Computed values

wurtzite AlN (space group P63mc), As on N's site, charge +1, spin 1/2, about C3v symmetry, nucleus: N with 4 Al at 1.88 to 1.91 Å, 3.19 Å from the atom with the most spin, mean of 3 alike
functional: r²SCAN on HSE06 geometries
quadrupole coupling eQVzz/h of ¹⁴N: 0.27 MHz
net spin on the atom (in its Voronoi cell): 0.046 electrons

SiCl3CH3* → SiCl2CH3* + Cl* on Si-terminated HfSi(210) (b < c < a)
functional: r²SCAN+rVV10//rev-vdW-DF2
remark: the same calculation in rev-vdW-DF2 missed its lab check
activation barrier from the adsorbed reactant: 0.36 eV
energy of the transition state relative to the gas-phase reactant: -0.39 eV

Y2O3 in the amorphous state, reaction Y-O + HF → Y-F + H-O of one molecule with one Y-O bond, one typical site with d(Y–O) = 2.21 Å, CN(attacked Y) = 6 O, CN(leaving O) = 4 Y, ∠Y–O–Y = 94°, 106° and 132° to this bond
functional: r²SCAN+rVV10
remark: a learned potential made the glass; the molecule falls apart with no barrier; the attacked bond doesn't fully break
calculated gap of the cell at Γ (in the product): 4.24 eV

gaseous tetrakis(tert-butoxo)tin (Sn(OtBu)4), Sn atom (bonded to 4 O), isolated-molecule calculation
functional: r²SCAN+rVV10
bond length Sn-O: 1.96 Å

otherwise H-covered Si(001)-2×1, reaction SiH3* → SiH* + H2(g) (elimination from an adsorbed fragment; the group's H leaves with one of its own H atoms) at the two atoms of one dimer (Ge-SiH3 and Ge-H), 2.36 nm² cell
functional: transition-state theory on HSE06-D3(BJ)//r²SCAN+rVV10
remark: not checked against measurements
log10 of the rate constant of crossing the barrier in s⁻¹ (400 °C): -2.6
log10 of the rate constant of crossing the barrier in s⁻¹ (600 °C): 1.1
log10 of the rate constant of crossing the barrier in s⁻¹ (800 °C): 3.4
log10 of the rate constant of crossing the barrier in s⁻¹ (1000 °C): 5.0

a-InZnO (In:Zn = 5:1), In atom (bonded to 5 O; 3.44 Å from the defect) at an O vacancy holding one H (charge +1; as H on metal; the missing O was bonded to 3 In; nearest metals In at 2.1 Å, In at 2.3 Å, In at 2.5 Å, In at 3.1 Å and In at 3.2 Å)
functional: HSE06 on r²SCAN geometries
remark: such values missed their lab check, which had only other elements; a learned potential made the glass
quadrupole coupling C_Q of ¹¹⁵In: -254 MHz

the reaction CH3C* → CH3* + C* on Mo(110)
functional: r²SCAN+rVV10//rev-vdW-DF2
remark: not checked against measurements
reaction energy (each species adsorbed separately): -0.16 eV

dissociation step *Ru(CO)3 → *Ru(CO)2 + *CO on the (10-11) facet of Ru
functional: rev-vdW-DF2
remark: this method missed its lab check; a ligand is bound by another atom than usual; the barrier may be too low, as DFT didn't follow the whole path; an earlier saddle may be higher
activation barrier from the adsorbed reactant: 0.04 eV

hydroxylated monoclinic ZrO2(-111) with 4.5 bridging OH nm⁻², reaction O-H* + MoCl5 → O-MoCl4* + HCl at a full inhibitor layer of acetic acid (bound by AcOH + OH* → C2H3O2* + H2O; 4.5 per nm²), less one molecule per cell,, lateral cell area: 1.33 nm²
functional: rev-vdW-DF2//r²SCAN+rVV10
remark: not checked against measurements; an unconfirmed saddle
transition-state energy (relative to the separated reactants): -0.17 eV
activation barrier (from the adsorbed state): 0.66 eV
shift of the transition-state energy by the inhibitor (inhibited less uninhibited surface, each at its best site): 1.53 eV

TiAl3 (space group No. 139), shear displacement of 1/2[11-1] across the (112) slip plane, glide plane in the 2.29 Å interlayer gap
functional: r2SCAN meta-GGA
remark: not checked against measurements
unstable stacking fault energy (relaxed only along the normal): 1594 mJ/m²
fraction of the slip at the energy's maximum (relaxed only along the normal): 0.67
greatest restoring stress (relaxed only along the normal): 15.80 GPa

P-doped SiGe (F-43m, 2.2×10²⁰ cm⁻³, 0.926% of Ge sites substituted), long-range-ordered alloy, regularly spaced neutral dopants, constrained to the pristine r2SCAN cell, no SO coupling
functional: TASK on r²SCAN geometries
remark: the same calculation in HSE06 missed its lab check
Fermi level above the valence band edge: 1.187 eV
optical effective mass of the electrons: 0.314 m_e
unscreened plasma energy: 0.977 eV

the reaction C2* → 2 C* on Hf/N-terminated HfN(100)
functional: optB88-vdW//rev-vdW-DF2
remark: the same calculation in rev-vdW-DF2 missed its lab check; the program warned about an electronic state
activation barrier from the adsorbed reactant: 3.03 eV

rutile cell of 8 TiO2 formula units in which hafnium replaces 1 of the titanium atoms, (101) film commensurately strained to IrO2, P-1 symmetry, axes in the ideal rutile setting, single-domain response at constant strain and 0 K
functional: r²SCAN+rVV10 with PBEsol's Born charges and ε∞
remark: this method missed its lab check; for one orientation of the dopants; undoped rutile TiO2 comes out much too soft
permittivity between fields of ±1 MV/cm (normal to the film): 246
polarization induced by 1 MV/cm (normal to the film): 21.70 μC/cm²
energy density stored at 1 MV/cm (normal to the film): 7.91 J/cm³

Mg2Ni3Si (space group R-3m), r2SCAN structure
functional: LAK + Boltzmann transport with a constant relaxation time
remark: the same calculation in r2SCAN missed its lab check on Hall coefficients for a constant mean free path; a component's sign depends on the scattering that is assumed; so anisotropic that a polycrystal's value can lie far from the mean
ordinary weak-field Hall coefficient at 295 K (negative if electron-like) (field along a): -1.81 ×10⁻¹⁰ m³/C
ordinary weak-field Hall coefficient at 295 K (negative if electron-like) (field along c): 2.44 ×10⁻¹⁰ m³/C
ordinary weak-field Hall coefficient at 295 K (negative if electron-like) (averaged over directions): -0.396 ×10⁻¹⁰ m³/C

wurtzite AlN with Lu on 16.7% of the cation sites, (0001) film at -2% biaxial strain, one quasi-random Al40Lu8N48 cell
functional: DFT-LDA
remark: not checked against measurements
static permittivity perpendicular to c (at fixed strain): 8.73
static permittivity along c (at fixed strain): 10.41

hydrogen-terminated silicon (110) surface with one H atom on each topmost Si, reaction GeH4 → GeH3* + H* (opening one of the surface's Si-Si bonds), lateral cell area: 1.25 nm²
functional: rev-vdW-DF2//r²SCAN+rVV10
remark: not checked against measurements
reaction energy (from the separated reactants to the adsorbed products): 0.74 eV

gaseous AsOI2⁻, singlet, anion of: diiodooxoarsenic
functional: ωB97X-D3(BJ)
harmonic wavenumber (mode 1 of 6 in ascending order): 57 cm-1
harmonic wavenumber (mode 2 of 6 in ascending order): 140 cm-1
harmonic wavenumber (mode 3 of 6 in ascending order): 164 cm-1
harmonic wavenumber (mode 4 of 6 in ascending order): 230 cm-1
harmonic wavenumber (mode 5 of 6 in ascending order): 238 cm-1
harmonic wavenumber (mode 6 of 6 in ascending order): 994 cm-1

pair of neutral Sr atoms in vacuum, lowest-energy electronic solution found
functional: scalar-relativistic r²SCAN
highest occupied orbital energy (1.3 Å apart): -3.19 eV
highest occupied orbital energy (1.4 Å apart): -2.48 eV
highest occupied orbital energy (1.5 Å apart): -2.58 eV
highest occupied orbital energy (1.6 Å apart): -2.46 eV
highest occupied orbital energy (1.8 Å apart): -2.36 eV
highest occupied orbital energy (2 Å apart): -2.09 eV

ferroelectric orthorhombic HfO2, Ru_Hf
functional: HSE06 hybrid DFT
remark: less sure for a partly filled d or f shell; a charge may not be stable; the carriers may be the host's own; the host's gap may be too narrow
transition level above valence band (+3/+2): 0.02 eV
transition level below conduction band (+3/+2): 6.05 eV

Si-decorated Σ3(112)/[1-10] STGB in fcc-Al, substitutional (Al replaced), solute loading 5.12 atoms per nm²
functional: LAK + Landauer transport
remark: the same calculation in r2SCAN missed its lab check on pure metals' clean boundaries; the solute changed the boundary's structure; may not be converged
specific resistance added to the clean boundary's: -0.001 fΩ m²
specific resistance: 0.350 fΩ m²
mean electron reflection probability: 32.7 %
Landauer conductance per area: 0.9338 ×10¹⁵ S/m²

Pca21-phase HfO2 doped with 6.25% Al and 3.12% Si (cation-site basis) and containing 1.56% compensating O vacancies (O-site basis), no applied stress, Hf29Al2SiO63 quasirandom supercell (one configuration), homogeneous reversal via polar-spacer layer interchange
functional: r²SCAN+rVV10
remark: this method missed its lab check; the saddle didn't fully converge; real films switch at far lower fields
intrinsic coercive field from the path's steepest slope (forward): 10.2 MV/cm
intrinsic coercive field from the path's steepest slope (backward): 6.7 MV/cm

Co (space group P63/mmc), cleavage through a sheet of interstitial H in the (0001) plane, 9.56 H per nm² or 1 per 2 primitive cells of the plane, neutral cell, cut between atomic planes 1.98 Å apart
functional: r²SCAN on rescaled PBEsol geometries
change in the relaxed work of separation per H atom (its segregation energy from the crystal to the new surface, negative if it embrittles): -0.65 eV
relative change in the relaxed work of separation (from the pure crystal's): -22.4 %

polar orthorhombic Hf0.5Zr0.5O2 (space group 29) with cation-site Gd at 6.25% and compensating O vacancies on 1.56% of the O sublattice, (111) film, -2% biaxial strain, Hf15Zr15Gd2O63 SQS cell, homogeneous polarization switching via the tetragonal phase
functional: r²SCAN+rVV10
remark: not checked against measurements
switching barrier: 49.0 meV per formula unit
energy of the reversed state relative to the start, with the dopants left in place: 27.2 meV per formula unit
spontaneous polarization (half the charge switched along c): 51.8 μC/cm²
spontaneous polarization (normal to the film): 30.9 μC/cm²

CoSi2 film grown by thermal ALD from sequential CoCl2 and SiH2Cl2 exposures, in that order, on Si-terminated CoSi2(111), doses: 10 Pa for 2 s then 100 Pa for 10 s, with 5 s purges
functional: a mean-field microkinetic model on r²SCAN+rVV10//rev-vdW-DF2 (worse than guessing on published processes)
remark: this model missed its lab check; growth from the precursor alone may be false; some by-products' volatility is assumed; saturation is unsure, as dense layers rebuild the surface; no growth of CoSi2, with solid CoCl2 favoured; that may be false, as this functional puts deposition too far uphill; not yet steady
net Co growth per cycle (200 °C): 0.084 atoms/nm²
net Si growth per cycle (200 °C): 0.0064 atoms/nm²

gaseous HfCl3(OAc)
functional: PBE0-D3(BJ)
dipole moment: 4.63 D
HOMO energy: -9.05 eV
calculated HOMO-LUMO gap: 7.08 eV
zero-point energy: 144.1 kJ/mol
standard entropy at 298 K: 456 J/(mol K)
harmonic wavenumber of the strongest infrared band: 1519 cm-1

In-substituted wurtzite Al0.75Sc0.25N (12.5% cation-site substitution), cell relaxed to zero stress, single Al30Sc12In6N48 SQS, lowest-energy polarization inversion path found with no imposed uniformity, 48 f.u.
functional: HSE06 on r²SCAN+rVV10 geometries
remark: not checked against measurements
switching barrier: 77.4 meV per formula unit

alpha-Al2O3 (space group No. 167), P_O, charge 0, spin 1/2, about C2 symmetry, nucleus: Al with 6 O at 1.86 to 1.97 Å, 4.71 Å from the atom with the most spin, mean of 2 alike
functional: DD-PBE0 on HSE06 geometries
remark: the isotropic part lacks core polarization
isotropic ²⁷Al hyperfine coupling a: 10.3 MHz
axial ²⁷Al hyperfine coupling b (A∥ = a + 2b): 1.25 MHz

decomposition of adsorbed SiI3OC(CH3)(CHC(CH3)(O)) to adsorbed acetylacetonate and adsorbed SiI3 on the silicon-terminated (011) face of RhSi in the MnP structure (indexed with b < a < c), acac: acetylacetonate
functional: optB88-vdW//rev-vdW-DF2
remark: the same calculation in rev-vdW-DF2 missed its lab check; only an estimate, as no saddle converged; a reactant or product has no intact minimum; further bonds break past the saddle
energy of the transition state relative to the gas-phase reactant: -2.11 eV

adsorbed CHNH on Al/Ni-terminated NiAl(110)
functional: rev-vdW-DF2
shortest bond from adsorbate C to surface Ni: 1.96 Å
shortest bond from adsorbate C to surface Al: 2.25 Å
shortest bond from adsorbate N to surface Al: 1.92 Å
shortest bond from adsorbate N to surface Ni: 2.03 Å
C-H bond length within the adsorbate: 1.11 Å
C-N bond length within the adsorbate: 1.39 Å

clean Ge(100)-p(2×2) with buckled dimers, reaction AsH3 → AsH2* + H*, lateral cell area: 1.28 nm²
functional: r²SCAN+rVV10
As-Ge distance at the transition state (a bond that the reaction forms): 2.46 Å
H-Ge distance at the transition state (a bond that the reaction forms): 1.89 Å
As-H distance at the transition state (a bond that the reaction breaks): 1.79 Å
lower bound on the transition state's imaginary frequency: 792 cm-1
zero-point correction to the transition-state energy (relative to the separated reactants): -0.05 eV

gaseous W(C2H4)(CO)4, name: tetracarbonyl(ethylene)tungsten
functional: ωB97X-D3(BJ)
zero-point energy: 2.366 eV

excess chlorine atom in a-Ti42Si8N50, in one cell, at the highest saddle of the easiest endless path, with nearby atoms Si 2.08, Ti 2.35, Ti 2.67, Ti 2.73 Å away, without zero-point energy
functional: r2SCAN meta-GGA
remark: not checked against measurements; the glass itself settled at a site, which makes this unsure; a site's energy may be too low, if the glass itself settled; the glass itself settled at a saddle, which makes this unsure; a most stable site has a host atom moved to another place, and a lower one may have been missed; for H in metallic glasses such barriers are mostly above the measured ones; a learned potential made the glass
activation energy of diffusion: 3.70 eV